{"formula": "a-SiO2/(001) β-Ga2O3 heterostructure", "case": "O atom (bonded to 1 Si at 1.64 Å and 2 Ga at 1.94 to 1.96 Å; 0.6 Å into the β-Ga2O3 from the interface) in a stack", "xc": "PBEsol ΔSCF on HSE06 geometries", "remark": "atoms' shifts narrowly missed their lab check; one small model of the interface", "shift in the oxygen 1s binding energy from its average in the interior of the beta-Ga2O3 [eV]": 0.33, "initial-state part of the O 1s shift (relative to the mean line inside the β-Ga2O3) [eV]": -0.22, "final-state (screening) part of the O 1s shift (relative to the mean line inside the β-Ga2O3) [eV]": 0.55}
{"formula": "the reaction Ru(cymene)(chd)* → Ru(cyclo[CH2CHCHCHCHCH])(cymene)* + H* on Ru(0001) precovered with 7.5 O per nm²", "case": "1.59 nm² cell, chd: 1,3-cyclohexadiene, cymene: p-cymene", "xc": "r2SCAN+rVV10//rev-vdW-DF2", "remark": "the same calculation in rev-vdW-DF2 missed its lab check on clean surfaces' barriers; it binds differently on the clean surface", "transition-state destabilization relative to the clean surface, both energies referenced to the gas (positive = less stable) [eV]": 0.44}
{"formula": "second intermediate in the aqueous cleavage of the Si-B bond of Si(OH)3-BH3⁻ (a cluster model of boron-doped silicon) by F⁻", "case": "3 further explicit waters, etchant at 1 mol/L, dissociative path; at this point: with the bond broken and nothing in its place", "xc": "B3LYP-D4/C-PCM", "remark": "continuum solvation is poor at so high a charge", "distance between the central Si and the leaving B [Å]": 2.632}
{"formula": "4H-SiC", "case": "substitutional iron on the silicon site (Fe_Si), 4H polytype, hexagonal (h) Si site, charge +2, 2 unpaired electrons", "xc": "r2SCAN", "Fe off-site displacement Δr [Å]": 0.01}